Calculated properties

When magnesium lanthanum nickel phosphide (MgLaNi2P2) in P-3m1, No. 164 (-1% (11-20) biaxial strain) is calculated with DFT-PBEsol (remark: without LO-TO splitting), the maximum zone-center phonon frequency (no LO-TO splitting) is 341 1/cm.

We ran DFT-HSE06 on Cu2CdSiS4 in Pc, No. 7 (same cell size and shape as Cu2ZnSiS4) (remark: without LO-TO splitting) and found that its maximum zone-center phonon frequency (no LO-TO splitting) is 562 1/cm.

We ran DFT-HSE06 on barium zinc germanide (Ba2ZnGe) in Fm-3m, No. 225 (same cell size and shape as Ba2ZnSn) (remark: without LO-TO splitting) and found that its maximum zone-center phonon frequency (no LO-TO splitting) is 84 1/cm.

We ran DFT-HSE06 on MgZrRu4 intermetallic in F-43m, No. 216 (+2% (001) biaxial strain) (remark: without LO-TO splitting) and found that its maximum zone-center phonon frequency (no LO-TO splitting) is 302 1/cm.

We ran DFT-PBEsol on Al4PAsSb2 in P3m1 (remark: without LO-TO splitting) and found that its maximum zone-center phonon frequency (no LO-TO splitting) is 420 1/cm.

We ran DFT-PBEsol on MgTaCu2 in P4/mmm (remark: without LO-TO splitting) and found that its maximum zone-center phonon frequency (no LO-TO splitting) is 263 1/cm.

When Ti2Co intermetallic in I4/mcm, No. 140 (same cell size and shape as Zr2Co) is calculated with PET-OMat-S (machine-learned potential) (remark: without LO-TO splitting), the maximum zone-center phonon frequency (no LO-TO splitting) is 193 1/cm.

When ordered ZnSe0.5Te0.5 in P3m1, No. 156 (at p = 0.5 GPa) is calculated with DFT-PBEsol (remark: without LO-TO splitting), the maximum zone-center phonon frequency (no LO-TO splitting) is 233 1/cm.

When magnesium lead tin telluride (MgPb2SnTe4) in P2/m, No. 10 is calculated with PET-MAD-S 1.6 (machine-learned potential) (remark: without LO-TO splitting), the maximum zone-center phonon frequency (no LO-TO splitting) is 162 1/cm.

We ran MACE-MPA-0 (machine-learned potential) on titanium niobium phosphide (TiNbP2) in P-3m1, No. 164 (same cell size and shape as TiWP2) (remark: without LO-TO splitting) and found that its maximum zone-center phonon frequency (no LO-TO splitting) is 427 1/cm.

We ran DFT-r2SCAN on La2Rh4NiPdB2 in I4/mmm, No. 139 (remark: without LO-TO splitting) and found that its maximum zone-center phonon frequency (no LO-TO splitting) is 576 1/cm.

When ζ′-Au5Sn is calculated with HSE12 (remark: without LO-TO splitting), the maximum zone-center phonon frequency (no LO-TO splitting) is 131 1/cm.

When Ca2AgIn intermetallic in Fm-3m, No. 225 is calculated with rev-vdW-DF2 (remark: without LO-TO splitting), the maximum zone-center phonon frequency (no LO-TO splitting) is 184 1/cm.

When cesium titanium selenide (Cs2TiSe3) in Cmcm, No. 63 (-2% (010) biaxial strain) is calculated with DFT-HSE06 (remark: without LO-TO splitting), the maximum zone-center phonon frequency (no LO-TO splitting) is 358 1/cm.

We ran PET-MAD-S 1.6 (machine-learned potential) on CsK2RbAu2P2 in Pm, No. 6 (+1% (001) biaxial strain) (remark: without LO-TO splitting) and found that its maximum zone-center phonon frequency (no LO-TO splitting) is 294 1/cm.

We ran DFT (LDA) on Sn2SiS2Se4 in P3m1, No. 156 (remark: doubtful: differences from other cells or methods may come from unequal k-meshes, smearings or other settings; without LO-TO splitting) and found that its maximum zone-center phonon frequency (no LO-TO splitting) is 454 1/cm.